DFT results

- non-crystalline SiO2 with OH, rearranged, then with added HF at an areal density of 4.1 nm⁻², recoil ejection of H2O from the surface, 1.048 eV recoil of H2O as a whole along the outward surface normal, no covalent bonds to the surface, H outermost, 1.45 nm² cell, 0 K, single trajectory: r2SCAN molecular dynamics (remark: may be off, as the trajectory didn't conserve energy well; a learned potential made the glass) force on the H2O group directed back towards the surface at 16.3 fs 0.32 eV/Å, force on the H2O group directed back towards the surface at 32.8 fs 0.32 eV/Å, force on the H2O group directed back towards the surface at 50.8 fs 0.25 eV/Å, force on the H2O group directed back towards the surface at 70.3 fs 0.20 eV/Å, force on the H2O group directed back towards the surface at 92.8 fs 0.19 eV/Å, force on the H2O group directed back towards the surface at 118.3 fs 0.11 eV/Å